DFT results

Q: What does r²SCAN give for the 99Ru Mössbauer spectrum of LiGd2RuO6 (space group P21/c)?
A: The Ru Mössbauer isomer shift with respect to ruthenium metal is 0.09 mm/s, the quadrupolar coupling constant at the Ru nucleus is 0.14 mm/s, the principal EFG component V$_{zz}$ at the Ru site is 1.86 ×10²¹ V/m² and the Ru quadrupolar asymmetry parameter η$_Q$ is 0.44.

Q: What does r²SCAN give for the 99Ru Mössbauer resonance in CaRu$_2$Al$_{10}$ intermetallic (space group Cmcm)?
A: The Ru Mössbauer isomer shift with respect to ruthenium metal is -0.33 mm/s, the quadrupolar coupling constant at the Ru nucleus is 0.25 mm/s, the principal EFG component V$_{zz}$ at the Ru site is 3.23 ×10²¹ V/m² and the Ru quadrupolar asymmetry parameter η$_Q$ is 0.53.

Q: What does r²SCAN give for the 99Ru Mössbauer resonance in MgRu$_2$Si$_2$ (magnesium ruthenium silicide) (space group I4/mmm)?
A: The Ru Mössbauer isomer shift with respect to ruthenium metal is -0.32 mm/s, the quadrupolar coupling constant at the Ru nucleus is 0.68 mm/s, the principal EFG component V$_{zz}$ at the Ru site is 8.72 ×10²¹ V/m² and the Ru quadrupolar asymmetry parameter η$_Q$ is 0.00.

Q: What does r²SCAN give for the 99Ru Mössbauer resonance in double perovskite RuErSr$_2$O$_6$?
A: The Ru Mössbauer isomer shift with respect to ruthenium metal is 0.08 mm/s, the quadrupolar coupling constant at the Ru nucleus is 0.03 mm/s, the principal EFG component V$_{zz}$ at the Ru site is 0.44 ×10²¹ V/m² and the Ru quadrupolar asymmetry parameter η$_Q$ is 0.97.

Q: What does r²SCAN give for the 99Ru Mössbauer resonance in Zr$_2$RuAg intermetallic (space group P4/mmm)?
A: The Ru Mössbauer isomer shift with respect to ruthenium metal is 0.04 mm/s, the quadrupolar coupling constant at the Ru nucleus is -0.05 mm/s, the principal EFG component V$_{zz}$ at the Ru site is -0.61 ×10²¹ V/m² and the Ru quadrupolar asymmetry parameter η$_Q$ is 0.00.

Q: What does r²SCAN give for the 99Ru Mössbauer resonance in LaRuIrB$_2$ (lanthanum ruthenium iridium boride) (space group I$\bar{4}$m2)?
A: The Ru Mössbauer isomer shift with respect to ruthenium metal is -0.17 mm/s, the quadrupolar coupling constant at the Ru nucleus is 1.02 mm/s, the principal EFG component V$_{zz}$ at the Ru site is 13.2 ×10²¹ V/m² and the Ru quadrupolar asymmetry parameter η$_Q$ is 0.00.

Task: estimate the r²SCAN result for the 99Ru Mössbauer resonance in Ru$_2$NbSi (ruthenium niobium silicide) (space group P4/mmm).
Answer: Ru Mössbauer isomer shift with respect to ruthenium metal -0.23 mm/s, quadrupolar coupling constant at the Ru nucleus -0.07 mm/s, principal EFG component V$_{zz}$ at the Ru site -0.92 ×10²¹ V/m² and Ru quadrupolar asymmetry parameter η$_Q$ 0.00

Q: What does r²SCAN give for the 99Ru Mössbauer resonance in Y$_2$Mg$_2$Ru intermetallic (space group I4/mmm)?
A: The Ru Mössbauer isomer shift with respect to ruthenium metal is -0.04 mm/s, the quadrupolar coupling constant at the Ru nucleus is 0.42 mm/s, the principal EFG component V$_{zz}$ at the Ru site is 5.48 ×10²¹ V/m² and the Ru quadrupolar asymmetry parameter η$_Q$ is 0.00.

Q: What does r²SCAN give for the 99Ru Mössbauer resonance in Sc$_4$Ru$_2$PdCu intermetallic (space group R$\bar{3}$m)?
A: The Ru Mössbauer isomer shift with respect to ruthenium metal is 0.08 mm/s, the quadrupolar coupling constant at the Ru nucleus is -0.03 mm/s, the principal EFG component V$_{zz}$ at the Ru site is -0.42 ×10²¹ V/m² and the Ru quadrupolar asymmetry parameter η$_Q$ is 0.00.

Task: estimate the r²SCAN result for the 99Ru Mössbauer spectrum of Zr13Ru2 (space group P-1).
Answer: Ru Mössbauer isomer shift with respect to ruthenium metal 0.27 mm/s, quadrupolar coupling constant at the Ru nucleus -0.77 mm/s, principal EFG component V$_{zz}$ at the Ru site -9.99 ×10²¹ V/m² and Ru quadrupolar asymmetry parameter η$_Q$ 0.39

Task: estimate the r²SCAN result for the 99Ru Mössbauer resonance in La$_2$CoRuO$_8$ (lanthanum cobalt ruthenium oxide) (space group P$\bar{1}$).
Answer: Ru Mössbauer isomer shift with respect to ruthenium metal 0.45 mm/s, quadrupolar coupling constant at the Ru nucleus 0.86 mm/s, principal EFG component V$_{zz}$ at the Ru site 11.1 ×10²¹ V/m² and Ru quadrupolar asymmetry parameter η$_Q$ 0.40

Q: What does r²SCAN give for the 99Ru Mössbauer spectrum of Li4PtRuO6 (space group C2)?
A: The Ru Mössbauer isomer shift with respect to ruthenium metal is -0.26 mm/s, the quadrupolar coupling constant at the Ru nucleus is 1.64 mm/s, the principal EFG component V$_{zz}$ at the Ru site is 21.2 ×10²¹ V/m² and the Ru quadrupolar asymmetry parameter η$_Q$ is 0.17.

Q: What does r²SCAN give for the 99Ru Mössbauer resonance in LaRuCuGa$_2$ intermetallic (space group P4/nmm)?
A: The Ru Mössbauer isomer shift with respect to ruthenium metal is -0.34 mm/s, the quadrupolar coupling constant at the Ru nucleus is 0.94 mm/s, the principal EFG component V$_{zz}$ at the Ru site is 12.1 ×10²¹ V/m² and the Ru quadrupolar asymmetry parameter η$_Q$ is 0.00.

Task: estimate the r²SCAN result for the 99Ru Mössbauer resonance in RuCuLaBaO$_6$ (space group I$\bar{4}$).
Answer: Ru Mössbauer isomer shift with respect to ruthenium metal 0.01 mm/s, quadrupolar coupling constant at the Ru nucleus -0.42 mm/s, principal EFG component V$_{zz}$ at the Ru site -5.43 ×10²¹ V/m² and Ru quadrupolar asymmetry parameter η$_Q$ 0.00

Q: What does r²SCAN give for the 99Ru Mössbauer resonance in Ta$_{15}$Ru intermetallic (space group Pm$\bar{3}$m)?
A: The Ru Mössbauer isomer shift with respect to ruthenium metal is -0.01 mm/s and the quadrupolar coupling constant at the Ru nucleus is 0.00 mm/s.

Q: What does r²SCAN give for the 99Ru Mössbauer resonance in LaSc$_2$Ru intermetallic (space group P4/mmm)?
A: The Ru Mössbauer isomer shift with respect to ruthenium metal is -0.02 mm/s, the quadrupolar coupling constant at the Ru nucleus is 0.50 mm/s, the principal EFG component V$_{zz}$ at the Ru site is 6.44 ×10²¹ V/m² and the Ru quadrupolar asymmetry parameter η$_Q$ is 0.00.